DFT results

compound & space group & theory & result \\
\hline
MgBe2N2 & P-3m1 & DFT (r2SCAN) & hole mass (in the ab plane) 1.0 m_e; hole mass (along c) 2.9 m_e \\
Cl4 F2 Np1 Rb2 & C2/m & r²SCAN+rVV10 & hole mass (along b) 21 m_e; hole mass (along c) 29 m_e \\
bismuth selenide iodide (BiSeI) & Pnma & r²SCAN+rVV10 & hole mass (along c) 0.78 m_e; hole mass (along b) 1.0 m_e; hole mass (along a) 1.2 m_e \\
(NH4)2SrFe(CN)6·2H2O & C2/c & r²SCAN+rVV10 & hole mass (at 16° from a) 7.5 m_e; hole mass (along b) 12 m_e; hole mass (at 16° from the normal to the ab plane) 16 m_e \\
O8 Ti1 V3 & P1 & r²SCAN+U & hole mass (at 23° from [1−10]) 1.9 m_e; hole mass (at 8° from [110]) 3.3 m_e \\
O4 Pb1 Rb2 Zn1 & I-4 & DFT (r2SCAN) & hole mass (in the ab plane) 2.4 m_e; hole mass (along c) 0.92 m_e \\
Ag2 As1 Cl6 Na1 & R3 & r²SCAN+rVV10 & hole mass (in the ab plane) 7.1 m_e; hole mass (along c) 5.9 m_e \\
O10 Sc2 Si3 Sr1 & P21/m & DFT (r2SCAN) & hole mass (along a) 4.0 m_e; hole mass (along b) 7.1 m_e; hole mass (normal to the ab plane) 14 m_e \\
F2 K2 Mn2 O7 P2 & Pbcn & r²SCAN+U & hole mass (along c) 4.2 m_e \\
LiPuSbS4 & Imma & r²SCAN+rVV10 & hole mass (along c) 0.40 m_e; hole mass (along b) 0.70 m_e; hole mass (along a) 1.7 m_e \\
CmH2Br & R-3m & r²SCAN+rVV10 & hole mass (in the ab plane) 0.39 m_e \\
Be3 F9 Mg1 Rb1 & P-6c2 & DFT (r2SCAN) & hole mass (in the ab plane) 26 m_e; hole mass (along c) 2.5 m_e \\
Mg2 O6 Rb2 Te1 & C2/m & DFT (r2SCAN) & hole mass (along b) 3.5 m_e; hole mass (at 10° from a) 4.7 m_e; hole mass (at 10° from the normal to the ab plane) 14 m_e \\
K2VBr4Cl2 & C2/m & r²SCAN+U+rVV10 & hole mass (along b) 0.79 m_e; hole mass (along c) 1.0 m_e; hole mass (normal to the bc plane) 16 m_e \\
Cl6 Cs2 K1 La1 & P21/c & r²SCAN+rVV10 & hole mass (along b) 14 m_e; hole mass (at 15° from the normal to the ab plane) 31 m_e; hole mass (at 15° from a) 36 m_e \\
Ga2 Os1 & Fddd & DFT (r2SCAN) & hole mass (along a) 0.13 m_e; hole mass (along c) 0.37 m_e; hole mass (along b) 0.39 m_e \\
ordered Rb0.5K0.5CaSb & P4mm & r²SCAN+rVV10 & hole mass (in the ab plane) 2.1 m_e; hole mass (along c) 19 m_e \\
Mn1 S4 Y2 & Cmc21 & DFT (r2SCAN) & hole mass (along c) 2.3 m_e; hole mass (along b) 5.0 m_e; hole mass (along a) 7.6 m_e \\
C12H12N2O4S2 & C2/c & r²SCAN+rVV10 & hole mass (along b) 9.4 m_e; hole mass (at 2° from c) 11 m_e; hole mass (at 2° from the normal to the bc plane) 31 m_e \\
I1 O6 Rb1 Ti1 & P312 & DFT (r2SCAN) & hole mass (in the ab plane) 7.0 m_e; hole mass (along c) 20 m_e \\
Al2 Fr2 O7 Sb2 & P-3m1 & DFT (r2SCAN) & hole mass (in the ab plane) 7.1 m_e \\
Al6 La4 O15 & C2/c & DFT (r2SCAN) & hole mass (at 6° from [10−1]) 7.5 m_e; hole mass (at 21° from [101]) 13 m_e \\
Br8 Mn1 Na3 Rb3 & R-3m & r²SCAN+U+rVV10 & hole mass (in the ab plane) 4.6 m_e; hole mass (along c) 19 m_e \\
Bi2 Li3 Se6 Tm1 & C2/m & DFT (r2SCAN) & hole mass (at 11° from a) 0.18 m_e; hole mass (at 11° from the normal to the ab plane) 0.74 m_e; hole mass (along b) 1.2 m_e \\
Eu2AlH7 & C2/c & DFT (r2SCAN) & hole mass (at 5° from a) 9.9 m_e; hole mass (along b) 14 m_e; hole mass (at 5° from the normal to the ab plane) 40 m_e \\
Cr1 Mg2 O6 W1 & P21/c & r²SCAN+U & hole mass (along a) 1.8 m_e; hole mass (along b) 1.9 m_e; hole mass (normal to the ab plane) 3.9 m_e \\
ordered CuInSe1.5S0.5 & C2 & DFT (r2SCAN) & hole mass (at 19° from the normal to the ab plane) 0.71 m_e; hole mass (along b) 0.92 m_e; hole mass (at 19° from a) 1.1 m_e \\
scandium metaphosphate (ScP3O9) & Cc & DFT (r2SCAN) & hole mass (at 13° from a) 6.1 m_e; hole mass (at 13° from the normal to the ab plane) 8.5 m_e; hole mass (along b) 37 m_e \\
K3Na2InO4 & P21/c & DFT (r2SCAN) & hole mass (at 11° from [10−1]) 11 m_e; hole mass (along b) 18 m_e; hole mass (at 23° from [101]) 44 m_e \\
FeNb3(PO4)6 & R3 & r²SCAN+U & hole mass (in the ab plane) 15 m_e; hole mass (along c) 5.5 m_e \\
Tl2GaBr3 & Immm & r²SCAN+rVV10 & hole mass (along c) 0.41 m_e; hole mass (along b) 0.41 m_e; hole mass (along a) 0.45 m_e \\
Ba2 O1 Te1 & Cmcm & r²SCAN+rVV10 & hole mass (along a) 0.23 m_e; hole mass (along c) 1.8 m_e; hole mass (along b) 12 m_e \\